r2SCAN+U gives KFeMo₂O₈ (space group No. 15) a net magnetic moment of 0.00 μB/atom. B3LYP predicts that CaMg₇Zn₁₆As₁₆ (space group No. 12) has a calculated band gap of 0.99 eV. r²SCAN gives Li₅Bi (space group No. 166) a volume of 19.4 Å³/atom. HSE06 gives zinc-blende ZnTe a calculated least direct gap of 2.32 eV. Measurements on ZnTe (F-43m) find a band gap of 2.2 eV (approximate). learned potential, on a structure that it relaxed and DFT didn't predicts that the (10-10) surface of Zr5GeSb3 (space group P63/mcm) has an adsorption energy of CO by a learned potential, on a structure that it relaxed and DFT didn't of -1.74 eV. r²SCAN predicts that Sr₃Ta₂O₈ (space group No. 15) has a bulk modulus of 95 GPa. r2SCAN+rVV10 predicts that the (1 0 1) face of Li₂HgSnTe₄ (space group No. 121) has an ionization energy of 5.37 eV. r²SCAN predicts that La12Ni23Rh36Au (space group P-6m2) has a density of 9.91 g/cm³, an energy above competing phases of 12 meV/atom, a cohesive energy of 5.27 eV/atom and a states at Fermi level of 0.90 per eV per atom. r2SCAN+U predicts that Ni8Sn7V(BO3)16 (space group R-3) has a volume of 9.4 Å³/atom. r²SCAN predicts that Cs₂Zn₃Te₄ (space group No. 72) has a shear modulus of 12 GPa and a Young's modulus of 30 GPa. r2SCAN+rVV10 predicts that the (1 -1 1) face of Cu₂ZnSnTeSe₃ (space group No. 1) (remark: may be polar) has a surface energy of 0.54 J/m2. r²SCAN predicts that the (0 0 1) face of dimagnesium titanate (Mg₂TiO₄) (space group No. 91) (remark: may be polar) has a surface energy of 1.98 J/m2.